r2SCAN predicts that MoTiK2O6 (P4/mmm, tetragonal) (15 GPa) has an average volume per atom of 11 A^3/atom.
PBEsol gives HfZrGe$_2$O$_8$ (#8) (lattice parameters set to HfZrTi$_2$O$_8$ values) (remark: doubtful) a hole effective mass (harmonic mean over directions) of 4.221 m₀.
rev-vdW-DF2 predicts that W3MoS4Te4 (P3m1) (-2% biaxial strain in the (0001) plane) (remark: doubtful) has an E$_{strain}$ of 12.19 meV atom⁻¹.
HSE06@PBE gives SnBeSSe (#187) (pressure: 4 GPa) a calculated band gap of 0.8 eV.